Simulation summary

According to PBEsol, Ge-site C (site 7 of 11) in Sn₂Ge₁₁Si₃ (Pm) (1 in 22) has a computed HOMO-LUMO gap of 0.000 eV.
According to PBEsol, Te-site Cl (next to 3 In) in AgIn₅Te₈ (P4̄2m) (1 in 16) has a computed HOMO-LUMO gap of 0.000 eV.
At the r2SCAN level, Ga substituting for Zn in Cd4ZnO5 (R3m) (1 in 4) shows a computed HOMO-LUMO gap of 0.000 eV.
At the HSE06 level, the neutral In vacancy (site 2 of 3) in In₃Ga₂Al₂Sb₇ (Cm) (42-atom cell) shows a computed HOMO-LUMO gap of 0.000 eV.
At the PBEsol level, the neutral Sn vacancy in Zr₂SnSiTe₂ (P4̄m2) (24-atom cell) shows a computed HOMO-LUMO gap of 0.000 eV.
At the GW (G₀W₀@r²SCAN) level, Ga-site Ge in CsGaS₃ (P2₁/c) (1 in 8) shows a computed HOMO-LUMO gap of 1.830 eV.
At the HSE06 level, In₂Al₉GeAs₂Sb₁₀ (Pm) (close pair) shows a computed HOMO-LUMO gap of 0.000 eV.
At the HSE06 level, Al-site Pb (site 1 of 2) in In₄Al₂P₃As₃ (P3m1) (1 in 8) shows a computed HOMO-LUMO gap of 0.000 eV.
At the HSE06 level, Mg₂Zn₆S₂Te₅I (Cm) (far pair) shows a computed HOMO-LUMO gap of 1.752 eV.
According to PBEsol, O-site N (site 5 of 8) in Hf₂SnGeO₈ (Pm) (1 in 16) has a computed HOMO-LUMO gap of 0.335 eV.
At the DD-RSH-CAM level, Mo-site Ga in wolframite-type MgMoO₄ (P2/c) (1 in 4) (remark: doubtful: the k-mesh, or the interpolation on it, may be too coarse) shows a computed HOMO-LUMO gap of 0.738 eV.
At the HSE06 level, the neutral O vacancy (next to 2 Fe and 2 Ni) in inverse spinel NiFe₂O₄ (Imma) (28-atom cell) shows a computed HOMO-LUMO gap of 0.899 eV, a total spin moment per cell of 46 μB and a largest local spin magnetic moment μ_spin of 4.214 μB.
According to LDA, the neutral As self-interstitial in InGa₃Al₂As₆ (P1) (24-atom cell) has a computed HOMO-LUMO gap of 0.000 eV.
At the HSE06 level, B-site Co in c-BN (12.5% Co) shows a computed HOMO-LUMO gap of 0.000 eV, a total spin moment per cell of 2 μB and a largest local spin magnetic moment μ_spin of 1.849 μB.
According to PBEsol, Si-site Re in chalcopyrite MgSiP₂ (I4̄2d) (1 in 8) has a computed HOMO-LUMO gap of 0.000 eV.
According to HSE06, CrF5 (Pbcm) has a computed HOMO-LUMO gap of 2.916 eV and a largest local spin magnetic moment μ_spin of 1.022 μB.
At the DD-RSH-CAM level, Pb-site Re in orthorhombic PbO (1 in 16) shows a computed HOMO-LUMO gap of 0.587 eV, a total spin moment per cell of 1 μB and a largest local spin magnetic moment μ_spin of 0.071 μB.
According to PBEsol, Sn-site Sb (next to 4 Ge) in Sn₂Ge₅Si (P3m1) (12.5% Sb) has a computed HOMO-LUMO gap of 0.000 eV.
According to r2SCAN, InGaPSb (P4̄m2) has a computed HOMO-LUMO gap of 0.065 eV.
At the r²SCAN+SOC level, Au substituting for Pt in PtCuPS2 (Cmc21) (1 in 6) shows a computed HOMO-LUMO gap of 0.000 eV.
At the r2SCAN level, a neutral Na vacancy in NaAcFeH6 (P3m1) (54-atom cell) shows a computed HOMO-LUMO gap of 0.000 eV.
At the HSE06 level, Hg-site Ga in CsRbCdHgSb₂ (P3m1) (1 in 4) shows a computed HOMO-LUMO gap of 0.000 eV.
At the HSEsol level, Cs₂AgCl₇ (C2/m) shows a computed HOMO-LUMO gap of 1.724 eV.
At the HSE06 level, the neutral In vacancy (site 1 of 4) in In₄GaAlSb₆ (P3m1) (36-atom cell) shows a computed HOMO-LUMO gap of 0.000 eV.